Computed values

With RPBE at r²SCAN's lattice, we obtain for a B interstitial defect in α-quartz silica (C1 geometry, q = +1) (remark: the structure may be metastable in r2SCAN) an average distance between the defect B atom and 2 neighboring O atoms of 1.319 Å.